DFT results

We ran rev-vdW-DF2 on interstitial N in the subsurface of Sc-terminated ScSi(010) (axes c < a < b, the most weakly bound atom of an adsorbed layer of 5.2 N atoms/nm² (3 per cell), with the others left on the surface, most stable site up to 2.15 Å deep) and found that its height h of N above the top atoms of the bare surface is -1.00 Å, its minimum N–Si interatomic distance is 1.75 Å, its minimum N–Sc interatomic distance is 2.06 Å, its distance d_N–N to the nearest neighbouring N of the overlayer is 2.67 Å and its N Bader charge is -2.05 e.